First-principles data

Formula	System	Method	Remark	Result
amorphous HfO$_{2}$ surface with an OH density of 6.7 nm⁻²	reaction O-H* + LaCp3 → O-La(C5H5)2* + CpH (LaCp3 = tris(cyclopentadienyl)lanthanum) at a full inhibitor layer of (dimethylamino)trimethylsilane (bound by SiMe3(NMe2) + H* → SiC3H9* + C2H7N; 2.5 per nm²), less one molecule per cell,, 1.19 nm² cell, gas at 10 Pa	transition-state theory on ωB97M-V//r2SCAN+rVV10	not checked against measurements; one patch of a glass that a learned potential made; with estimated vibrations	log10 of the net rate per site in s⁻¹, ignoring competing reactions (150 °C) -1.7; log10 of the net rate per site in s⁻¹, ignoring competing reactions (250 °C) -0.2; log10 of the net rate per site in s⁻¹, ignoring competing reactions (350 °C) -0.6
bare TiN(100)	reaction [C6H6N]* + NiCp2 → C5H5* + [C6H6N]Ni(C5H5) (NiCp2 = bis(cyclopentadienyl)nickel) at a full inhibitor layer of aniline (bound by aniline → C6H6N* + ½ H2; 4.5 per nm²), 1.78 nm² cell	r2SCAN+rVV10	not checked against measurements; a structure isn't fully relaxed; from a constrained structure, not a true saddle; its electronic state is in doubt	activation barrier (from the adsorbed state) 4.29 eV
bare Cu(111) surface	reaction C8H18O3P* → C8H17* + HO3P* at a full inhibitor layer of octylphosphonic acid (bound by OctPO3H2 → PC8H18O3* + ½ H2; 5.4 per nm²), 1.48 nm² cell	r2SCAN+rVV10	a surface atom is also pulled from its site; an unconfirmed saddle; other bonds change too	Bader charge of the reacting Cu atom at the transition state 0.62 e; Bader charge of the reacting C atom at the transition state -0.19 e; Bader charge of the reacting P atom at the transition state 2.96 e
bare Ru(0001) surface	tricarbonyl(trimethylenemethane)ruthenium adsorbed on a full inhibitor layer of butylsilane (bound by SiH3(nBu) → SiC4H10* + H2; 6.3 per nm²), 1.57 nm² cell, gas at 10 Pa	transition-state theory on optB88-vdW//r2SCAN+rVV10	not checked against measurements; the reference layer relaxed to a lower form; with estimated vibrations	log10 of the equilibrium fractional coverage by the intact molecule, ignoring reactions (250 °C) -9.7
amorphous Ta$_{2}$O$_{5}$ surface with an OH density of 4.7 nm⁻²	reaction C2H5O* + H2O → EtOH + OH* at a full inhibitor layer of ethanol (bound by EtOH + OH* → C2H5O* + H2O; 4.7 per nm²), 1.27 nm² cell, gas at 10 Pa	transition-state theory on r2SCAN+rVV10	this method missed its lab check on layers' densities and losses; one patch of a glass that a learned potential made; the slab has a lower form	Arrhenius activation energy of the reaction from the adsorbed state (250 °C) 0.57 eV; log10 of the prefactor of the reaction from the adsorbed state in s⁻¹ (250 °C) 12.6; log10 of the rate constant of the reaction from the adsorbed state in s⁻¹ (250 °C) 7.1; log10 of the reverse rate constant in s⁻¹ (250 °C) 11.0; Arrhenius activation energy of desorption of the gaseous product (250 °C) 0.54 eV; log10 of the prefactor of desorption of the gaseous product in s⁻¹ (250 °C) 17.7
bare W(110) surface	reaction [C3H4F3S]* + Hf(NMe2)4 → NMe2* + [C3H4F3S]Hf(NMe2)3 (Hf(NMe2)4 = tetrakis(dimethylamido)hafnium) at a full inhibitor layer of CF3C2H4SH (bound by CF3C2H4SH → C3H4SF3* + ½ H2; 6.1 per nm²), 1.48 nm² cell, gas at 10 Pa	transition-state theory on rev-vdW-DF2//r2SCAN+rVV10	not checked against measurements; an inhibitor lifts off the surface, over an unknown barrier; from a constrained structure, not a true saddle; the final products' energy is unknown; with estimated vibrations	log10 of the net rate per site in s⁻¹, ignoring competing reactions (150 °C) -120.1; log10 of the net rate per site in s⁻¹, ignoring competing reactions (250 °C) -98.5; log10 of the net rate per site in s⁻¹, ignoring competing reactions (350 °C) -83.7
amorphous SiO$_{2}$ surface with an OH density of 4.1 nm⁻²	tricarbonyl(trimethylenemethane)ruthenium adsorbed on a full inhibitor layer of (dimethylamino)dimethyl(octyl)silane (bound by SiMe2(nOct)(NMe2) + H* → SiC10H23* + C2H7N; 2.8 per nm²), less one molecule per cell,, 1.45 nm² cell	transition-state theory on r2SCAN+rVV10	not checked against measurements; one patch of a glass that a learned potential made; the reference layer relaxed to a lower form; the slab has a lower form; with estimated vibrations	Arrhenius activation energy of molecular desorption (250 °C) 0.59 eV; log10 of the prefactor of molecular desorption in s⁻¹ (250 °C) 17.6; log10 of the rate constant of molecular desorption in s⁻¹ (150 °C) 10.5; log10 of the rate constant of molecular desorption in s⁻¹ (250 °C) 11.8; log10 of the rate constant of molecular desorption in s⁻¹ (350 °C) 12.7
wz-CoO(0001) with 5.7 bridging OH nm⁻², as a model of the native oxide on cobalt	reaction MoO2Cl2 → MoO2Cl2* (between the inhibitors) at a full inhibitor layer of 3-hexyne (bound by hexyne + H* → C6H11*; 2.8 per nm²), less one molecule per cell,, 1.40 nm² cell	rev-vdW-DF2//r2SCAN+rVV10	not checked against measurements; a lower path may exist; a surface atom is drawn up, over an unknown barrier; the reference layer relaxed to a lower form; the top may be a constrained point on the way into the layer; this method nearly closes the oxide's gap	transition-state energy (relative to the separated reactants) -0.14 eV; activation barrier (from the adsorbed state) 1.83 eV